At the r²SCAN+rVV10 level, MgCu2F12 (P-4m2) (at 2 GPa) (remark: doubtful) shows an average electron effective mass of 0.71 m_0.